* CaZnC2O6 in R-3: evGW0@r2SCAN theoretical minimum direct energy gap 8.769 eV
* trigonal indium suboxide (In2O) in P-3m1: BLYP (remark: doubtful: it relaxed to a cell whose proportions differ from the given one's by over 8%) theoretical minimum direct energy gap 0.312 eV
* wurtzite-stannite HgAg2GeS4: BLYP theoretical minimum direct energy gap 0.260 eV
* cubic SnTiBa2O6 in Fm-3m: DFT (PBEsol) theoretical minimum direct energy gap 3.033 eV